| compound | space group | system | theory | remark | result |
|---|---|---|---|---|---|
| InPtPd2 | P4/mmm | - | DFT-r2SCAN | - | volume 16.0 Å³/atom |
| Pt3TeSSe4 | P3m1 | +2% biaxial strain in the (0001) plane, other dimensions held | r²SCAN+D3(BJ) | - | computed E_gap 0.00 eV |
| Ag2AlBTe4 | I-4 | - | DFT-r2SCAN | - | static dielectric constant 10.5 |
| NbSnS4 | C2/m | - | rVV10 | - | computed E_gap 0.00 eV |
| VSi2I6 | C2/m | - | N12 | doubtful: it includes the strain energy of another functional's geometry | enthalpy of formation -0.07 eV/atom |
| CaMgTe2 | R-3m | -3.6% biaxial strain in the (0001) plane, other dimensions held | MACE-MPA-0 (machine-learned potential) | - | energy relative to the unstrained structure 25.82 meV/atom; direction-averaged in-plane stress σ_ip (positive for tension) -4.228 GPa |
| Li2Ga2SSe3 | C2 | - | DFT-HSE06 | - | enthalpy of formation -1.07 eV/atom |
| RhPdZn2 | P4/mmm | - | DFT-r2SCAN | - | volume 13.5 Å³/atom |
| Ba2Mn2FeCoP4 | C222 | at 3 GPa | DFT-r2SCAN | - | lowest optical phonon frequency at Γ (imaginary shown as negative) 95.75 cm^-1 |
| BaZnO2 | P3121 | -3% uniaxial strain along [1-100], other dimensions held | r²SCAN+rVV10 | - | computed E_gap 2.85 eV |
| Si2GeS6 | Fdd2 | - | DFT-r2SCAN | - | static dielectric constant 6.0 |
| RbCs2TeF | P4/mmm | - | SevenNet-0 (machine-learned potential) | - | arithmetic mean of the Voigt and Reuss shear moduli 6.00 GPa; aggregate Young's modulus Y (VRH) 15.91 GPa; elastic tensor component C11 24.68 GPa; elastic tensor component C12 10.23 GPa; elastic tensor component C13 10.97 GPa; elastic tensor component C33 23.07 GPa |
| V2H | C2/m | - | DFT-HSE06 | - | enthalpy of formation -0.24 eV/atom |
| CaMg2Sb2 | P-3m1 | at 6 GPa | GW (G0W0 from PBE) | - | computed direct band gap 2.083 eV |
| MgPt2Al | I4/mmm | on the lattice of MgPt2In | HISS+SOC | - | density of states N(E) averaged over approximately E_F ± 0.2 eV 0.177 states/eV per atom; Fermi velocity averaged over the Fermi surface 12.96 10⁵ m/s |
| PdAuZn | Cm | -2.25% biaxial strain in the (001) plane | PET-OMat-S (machine-learned potential) | - | energy relative to the unstrained structure 8.806 meV/atom; direction-averaged in-plane stress σ_ip (positive for tension) -3.936 GPa |